Computed values

CoFe₃Mn₂Sc₂C₂ (space group #69) | GGA-PBEsol | transverse sound velocity v_t of the polycrystalline aggregate 3.926 km s⁻¹ | θ_D^el 586.6 K
CaMg2Zn9 (space group C2/m), (100) surface, 4.2 Å film | HSE | computed band gap 0.00 eV
RuGd₇I₁₂ (space group #148), Hf(Gd) defect (6-fold site), 1 out of 14 | SevenNet-0 (machine-learned potential) | energy of substitution 2.44 eV
Cu₃Zr₄ (110) (space group #139), 11.4-Å-thick slab | r²SCAN | DOS within ~0.2 eV of E_F 0.794 states/eV per atom
YBiO2Se (space group Cmcm) | GGA-PBEsol | atomic volume 17.6 Å3/atom
kesterite ZnCu₂GeS₄ (space group #82), Pd(Cu) defect (site 1 of 2), 1 out of 8 | GGA-PBEsol | energy of substitution 1.00 eV
SrAgZn2In (space group Imm2), (100) surface, 4.3 Å film | GGA-PBEsol | computed band gap 0.00 eV
MgCa₅ (space group #189), v(Mg)⁰ defect, periodic cell with 36 atoms | r2SCAN+D3(BJ)-ATM | DOS within ~0.4 eV of E_F 1.067 states/eV per atom
Sn₄AuPd (space group #123), Ga(Sn) defect, 1 out of 16 | GGA-PBEsol | energy of substitution -0.01 eV
Pb₂Lu (space group #139) | GGA-PBEsol | DOS within ~0.2 eV of E_F 0.888 states/eV per atom | mean magnitude of the group velocity on the Fermi surface 6.095 10⁵ m/s
Y4CSn2 (space group I4/mmm), (100) surface, 11.8 Å film | GGA-PBEsol | γ_surf 1.22 J/m²
CuAg₈ (100) (space group #2), 9.4-Å-thick slab | TM | work function Φ 4.21 eV
CrTl₂FI₃ (space group #71) | GGA-PBEsol | net magnetic moment μ 0.57 μB per atom
ZnAg₂F₅ (001) (space group #63), 10.6-Å-thick slab | GGA-PBEsol | work function Φ 6.92 eV
SnGeO₄ (space group #65) | HSE | atomic volume 10.6 Å3/atom
TlNa₂PO₄ (space group #121) | GGA-PBEsol | atomic volume 14.5 Å3/atom